Calculated properties

- amorphous InGaZnO4, nearest metal to an H on metal at an O vacancy holding two H (charge 0): LAK ΔSCF on r2SCAN geometries (remark: not checked against measurements; a learned potential made the glass; some sites aren't minima in HSE06; some sites include a lasting rearrangement of the glass) ΔE<sub>B</sub>(Zn 2p) relative to the Zn average in the defect-free film (mean of 14 sites where the atom is Zn) 0.14 eV, ΔE<sub>B</sub>(Zn 2p) relative to the Zn average in the defect-free film (minimum of 14 Zn sites) -0.43 eV, ΔBE(Zn 2p) relative to the Zn mean in the defect-free film (max of 14 Zn sites) 0.68 eV, 1σ spread of the Zn 2p core-level binding-energy shift over 14 sites where that atom is Zn 0.31 eV, chemical shift of the Zn 2p binding energy with respect to its average in the defect-free film, averaged over the 8 Zn atoms bound to 3 O and 1 H 0.20 eV, chemical shift of the Zn 2p binding energy with respect to its average in the defect-free film, averaged over the 3 Zn atoms bound to 4 O and 1 H -0.30 eV